Ho2Be2GeO7 (space group P-421m) by r²SCAN shifted to the HSE06 gap => refractive index in the long-wavelength limit 1.83, high-frequency dielectric constant 3.34, 589 nm refractive index 1.85, long-wavelength birefringence 0.030, birefringence (λ = 589 nm) 0.032, Abbe's number 59
Gd₃NSe₃ (space group Pnma) by r²SCAN shifted to the HSE06 gap => refractive index in the long-wavelength limit 2.67, high-frequency dielectric constant 7.15, 589 nm refractive index 2.95, long-wavelength birefringence 0.016, birefringence (λ = 589 nm) 0.022, E_onset (direct absorption, α = 1/μm) 2.26 eV
Ra₃PoSe₂ (space group P3̄m1) by r²SCAN shifted to the HSE06 gap with spin–orbit coupling => refractive index in the long-wavelength limit 2.32, high-frequency dielectric constant 5.38, 589 nm refractive index 2.66, long-wavelength birefringence 0.013, birefringence (λ = 589 nm) 0.023, E_onset (direct absorption, α = 1/μm) 2.00 eV
C₆H₅IO (space group P2₁2₁2₁) by r²SCAN+rVV10 shifted to the HSE06 gap => refractive index in the long-wavelength limit 1.84, high-frequency dielectric constant 3.39, 589 nm refractive index 1.89, long-wavelength birefringence 0.140, birefringence (λ = 589 nm) 0.156, Abbe's number 23
BaAgSb (space group I41md) by r²SCAN+rVV10 shifted to the HSE06 gap => refractive index in the long-wavelength limit 3.49, high-frequency dielectric constant 12.2, 589 nm refractive index 5.00, long-wavelength birefringence 0.363, birefringence (λ = 589 nm) 0.133, E_onset (direct absorption, α = 1/μm) 1.01 eV
LiAg₅Br₆ (space group P3m1) by r²SCAN+rVV10 shifted to the HSE06 gap => refractive index in the long-wavelength limit 1.99, high-frequency dielectric constant 3.96, 589 nm refractive index 2.08, long-wavelength birefringence 0.049, birefringence (λ = 589 nm) 0.063, E_onset (direct absorption, α = 1/μm) 2.74 eV
BaAl₄Te₇ (space group Pmn2₁) by r²SCAN+rVV10 shifted to the HSE06 gap => refractive index in the long-wavelength limit 2.66, high-frequency dielectric constant 7.07, 589 nm refractive index 2.92, long-wavelength birefringence 0.082, birefringence (λ = 589 nm) 0.123, E_onset (direct absorption, α = 1/μm) 2.63 eV
C₁₃H₁₆Ru (space group P1̄) by r²SCAN+rVV10 shifted to the HSE06 gap => refractive index in the long-wavelength limit 1.90, high-frequency dielectric constant 3.59, 589 nm refractive index 1.95, long-wavelength birefringence 0.241, birefringence (λ = 589 nm) 0.297, Abbe's number 24
KLiNp₂Cl₈ (space group P1̄) by r²SCAN+rVV10 shifted to the HSE06 gap => refractive index in the long-wavelength limit 1.73, high-frequency dielectric constant 2.99, 589 nm refractive index 1.77, long-wavelength birefringence 0.110, birefringence (λ = 589 nm) 0.137, Abbe's number 26
Rb₃CdH₅ (space group I4/mcm) by r²SCAN shifted to the HSE06 gap => refractive index in the long-wavelength limit 1.70, high-frequency dielectric constant 2.89, 589 nm refractive index 1.75, long-wavelength birefringence 0.020, birefringence (λ = 589 nm) 0.024, Abbe's number 22
Cs₂Co(SO₄)₂·6H₂O (space group P2₁/c) by r²SCAN+U shifted to the HSE06 gap => refractive index in the long-wavelength limit 1.53, high-frequency dielectric constant 2.34, 589 nm refractive index 1.54, long-wavelength birefringence 0.011, birefringence (λ = 589 nm) 0.011, Abbe's number 77; vs experiment: refractive index = 1.5106 (single crystal, at 656 nm, greatest principal value), size of the birefringence = 0.0075 (monoclinic Tutton's salt, single crystal, at 589 nm)
KAgBeCl₄ (space group P2₁/m) by r²SCAN+rVV10 shifted to the HSE06 gap => refractive index in the long-wavelength limit 1.73, high-frequency dielectric constant 3.00, 589 nm refractive index 1.75, long-wavelength birefringence 0.029, birefringence (λ = 589 nm) 0.030, Abbe's number 48
Na₂CaCdSb₂ (space group Pmc2₁) by r²SCAN+rVV10 shifted to the HSE06 gap => refractive index in the long-wavelength limit 3.20, high-frequency dielectric constant 10.2, 589 nm refractive index 4.10, long-wavelength birefringence 0.075, birefringence (λ = 589 nm) 0.068, E_onset (direct absorption, α = 1/μm) 1.15 eV
Cu₅Mn₂O₁₀ (space group P1̄) by r²SCAN+U shifted to the HSE06 gap => refractive index in the long-wavelength limit 2.49, high-frequency dielectric constant 6.18, 589 nm refractive index 2.74, long-wavelength birefringence 0.323, birefringence (λ = 589 nm) 0.421, Abbe's number 5.8
RbKGa₃ (space group I4/mmm) by r²SCAN shifted to the HSE06 gap => refractive index in the long-wavelength limit 3.88, high-frequency dielectric constant 15.0, 589 nm refractive index 5.07, long-wavelength birefringence 0.410, birefringence (λ = 589 nm) 1.369, E_onset (direct absorption, α = 1/μm) 0.96 eV
Rb4Ac3BiS8 (space group R-3m) by r²SCAN shifted to the HSE06 gap with spin–orbit coupling => refractive index in the long-wavelength limit 2.25, high-frequency dielectric constant 5.05, 589 nm refractive index 2.42, long-wavelength birefringence 0.133, birefringence (λ = 589 nm) 0.189, Abbe's number 7.3
Na4TeO5 (space group P-1) by r²SCAN shifted to the HSE06 gap => refractive index in the long-wavelength limit 1.70, high-frequency dielectric constant 2.88, 589 nm refractive index 1.73, long-wavelength birefringence 0.036, birefringence (λ = 589 nm) 0.041, Abbe's number 36
K₄BiPu₃S₈ (space group R3̄m) by r²SCAN+rVV10 shifted to the HSE06 gap => refractive index in the long-wavelength limit 2.26, high-frequency dielectric constant 5.09, 589 nm refractive index 2.39, long-wavelength birefringence 0.227, birefringence (λ = 589 nm) 0.318, E_onset (direct absorption, α = 1/μm) 2.61 eV
Y₄GeO₈ (space group Pnma) by r²SCAN shifted to the HSE06 gap => refractive index in the long-wavelength limit 1.89, high-frequency dielectric constant 3.59, 589 nm refractive index 1.92, long-wavelength birefringence 0.048, birefringence (λ = 589 nm) 0.051, Abbe's number 47; vs experiment: Y4GeO8 (phase not stated): refractive index = 1.887
TlBeF3 (space group Pnma) by r²SCAN shifted to the HSE06 gap => refractive index in the long-wavelength limit 1.66, high-frequency dielectric constant 2.74, 589 nm refractive index 1.68, long-wavelength birefringence 0.052, birefringence (λ = 589 nm) 0.061, Abbe's number 35
KBiCdBr₆ (space group P3̄1c) by r²SCAN+rVV10 shifted to the HSE06 gap => refractive index in the long-wavelength limit 1.99, high-frequency dielectric constant 3.96, 589 nm refractive index 2.07, long-wavelength birefringence 0.033, birefringence (λ = 589 nm) 0.040, Abbe's number 17
PbHSe (space group P21/c) by r²SCAN+rVV10 shifted to the HSE06 gap => refractive index in the long-wavelength limit 3.05, high-frequency dielectric constant 9.31, 589 nm refractive index 3.92, long-wavelength birefringence 0.912, birefringence (λ = 589 nm) 1.785, E_onset (direct absorption, α = 1/μm) 1.83 eV
BiGaO3 (space group Pcca) by r²SCAN shifted to the HSE06 gap => refractive index in the long-wavelength limit 2.14, high-frequency dielectric constant 4.59, 589 nm refractive index 2.21, long-wavelength birefringence 0.085, birefringence (λ = 589 nm) 0.099, Abbe's number 22
RbKPb₂Cl₆ (space group Amm2) by r²SCAN shifted to the HSE06 gap with spin–orbit coupling => refractive index in the long-wavelength limit 1.92, high-frequency dielectric constant 3.68, 589 nm refractive index 2.06, long-wavelength birefringence 0.052, birefringence (λ = 589 nm) 0.096, E_onset (direct absorption, α = 1/μm) 2.30 eV
Cs₄Pm₃HoS₈ (space group R3̄m) by r²SCAN+rVV10 shifted to the HSE06 gap => refractive index in the long-wavelength limit 2.18, high-frequency dielectric constant 4.77, 589 nm refractive index 2.29, long-wavelength birefringence 0.070, birefringence (λ = 589 nm) 0.089, Abbe's number 14
PHF₂ (space group P2₁2₁2₁) by r²SCAN+rVV10 shifted to the HSE06 gap => refractive index in the long-wavelength limit 1.71, high-frequency dielectric constant 2.91, 589 nm refractive index 1.75, long-wavelength birefringence 0.248, birefringence (λ = 589 nm) 0.310, Abbe's number 21
AgTaF₆ (space group P3̄1c) by r²SCAN shifted to the HSE06 gap => refractive index in the long-wavelength limit 1.53, high-frequency dielectric constant 2.34, 589 nm refractive index 1.55, long-wavelength birefringence 0.020, birefringence (λ = 589 nm) 0.022, Abbe's number 50
MnBO3 (space group P21/m) by r²SCAN+U shifted to the HSE06 gap => refractive index in the long-wavelength limit 2.03, high-frequency dielectric constant 4.13, 589 nm refractive index 2.12, long-wavelength birefringence 0.281, birefringence (λ = 589 nm) 0.326, Abbe's number 13
BaP₂ (space group Pc) by r²SCAN+rVV10 shifted to the HSE06 gap => refractive index in the long-wavelength limit 3.06, high-frequency dielectric constant 9.36, 589 nm refractive index 3.64, long-wavelength birefringence 0.436, birefringence (λ = 589 nm) 0.474, E_onset (direct absorption, α = 1/μm) 1.50 eV
Rb₂BeTe₂ (space group Ibam) by r²SCAN+rVV10 shifted to the HSE06 gap => refractive index in the long-wavelength limit 2.14, high-frequency dielectric constant 4.58, 589 nm refractive index 2.26, long-wavelength birefringence 0.098, birefringence (λ = 589 nm) 0.118, Abbe's number 13
TlZrS₂Cl (space group P2₁/m) by r²SCAN+rVV10 shifted to the HSE06 gap => refractive index in the long-wavelength limit 2.58, high-frequency dielectric constant 6.68, 589 nm refractive index 2.89, long-wavelength birefringence 0.258, birefringence (λ = 589 nm) 0.450, E_onset (direct absorption, α = 1/μm) 2.25 eV
LiCo₂O₄ (space group C2/c) by r²SCAN+U shifted to the HSE06 gap => refractive index in the long-wavelength limit 2.52, high-frequency dielectric constant 6.37, 589 nm refractive index 2.77, long-wavelength birefringence 0.159, birefringence (λ = 589 nm) 0.239, E_onset (direct absorption, α = 1/μm) 2.68 eV